Computed values

GGA-PBEsol run on EuHfS3(100) slab [Pnma], 14.1 Å thick film finished: work function = 4.3 eV
HSE run on La3FeC3 [Cmcm], (100) surface, 8.6 Å film (remark: doubtful: it includes the strain energy of another functional's geometry) finished: surface energy = 1.3 J/m²
GGA-PBEsol run on Ag2TeS2Se(010) slab [Cmc21], 4.2 Å thick film finished: ionization energy = 5.0 eV
GGA-PBEsol run on ZnCrAlS4 [Imma], point defect Si_Al, 1-in-4 replacement finished: substitution energy = 1.7 eV
BEEF-vdW run on MgTi4O8(001) slab [F-43m], 4.2 Å thick film finished: calculated band gap = 0.0 eV
r2SCAN+SOC run on HfZr3P4 [P3m1], neutral point defect V_P (site 3 of 4), 32-site supercell, all Δμ = 0 relative to the elemental phases (remark: doubtful: it includes the strain energy of another functional's geometry) finished: formation energy = 4.1 eV
HSE06+D3(BJ) run on InAt3 [C2/m], Mg substituting for In, 1 in 8 finished: substitution energy = -0.4 eV
GGA-PBEsol run on CrFe5Ni6 [C2/m], (100) surface, 6.1 Å film (remark: doubtful) finished: surface energy = 2.5 J/m²
r2SCAN+D4 run on NiAs-type aluminum monophosphide [P63/mmc], point defect Se_Al, 1-in-18 replacement finished: density of states within about 0.4 eV of the Fermi level = 0.087 states/eV per atom
HSE run on AgInHfS3(110) slab [Cmcm], 10.5 Å thick film finished: calculated band gap = 1.5 eV
r²SCAN run on Ga6SbAs5(10-10) slab [P31m], 12.1 Å thick film finished: electron affinity = 3.8 eV
HSE run on KAgZrF6 [P312], neutral point defect He_i, 27-site supercell, all Δμ = 0 relative to the elemental phases finished: formation energy = 0.1 eV
LDA run on Mg8LaAg4 [I4/mmm], Pb substituting for Ag, 6.25% Pb finished: density of states within about 0.4 eV of the Fermi level = 0.468 states/eV per atom
GAM run on Sc2Pd4ZnIn [R-3m] finished: density of states within about 0.4 eV of the Fermi level = 0.589 states/eV per atom
r²SCAN run on BeCd4S5 [I-4] finished: elastic constant C33 = 87.76 GPa, elastic constant C44 = 32.41 GPa, Poisson's ratio (Hill average) = 0.346, longitudinal speed of sound in a polycrystal = 4.648 km/s, transverse speed of sound in a polycrystal = 2.257 km/s, elastic Debye temperature = 266.6 K
HSE run on Cd2SeTe [Pmc21] finished: lattice constant a = 4.496 Å, lattice constant b = 7.771 Å, lattice constant c = 7.344 Å, density = 5.584 g/cm³, mean distance to the nearest neighbour = 2.710 Å, shortest distance between two atoms = 2.667 Å